Computed values

compound, space group, functional, average electron effective mass [m0]
CaMg5P4, "P-3m1, No. 164", DFT (r2SCAN), 0.49
ZnIn2Se4, R3m, r2SCAN+rVV10, 0.11
CdSb2S3I2, C2/m, r2SCAN+rVV10, 0.44
GaAlSb2, "I-42d, No. 122", DFT (r2SCAN), 0.17
TaNbSe2Cl2, "Pmn2_1, No. 31", DFT (r2SCAN), 0.93
Ra2CdWO6, "Fm-3m, No. 225", DFT (r2SCAN), 1.79
cubic perovskite SrSiO3, -, DFT (r2SCAN), 0.34
MgCdBr4, "R-3m, No. 166", DFT (r2SCAN), 0.39
CuHgSeBr, Pmma, r2SCAN+D4, 0.35
KNbSe2, "P6_3/mmc, No. 194", DFT (r2SCAN), 0.85
Cu2ICl, "P-3m1, No. 164", r2SCAN+rVV10, 0.28
Cd7In2Te10, "C2, No. 5", r2SCAN+rVV10, 0.13
Cu4TiTe4, "P-43m, No. 215", r2SCAN+rVV10, 2.76
Ag2CaGeS4, "I222, No. 23", DFT (r2SCAN), 0.28
Tl3I2Br, Cmmm, r2SCAN+rVV10, 0.37
In2Ga4O9, C2/m, DFT (r2SCAN), 0.25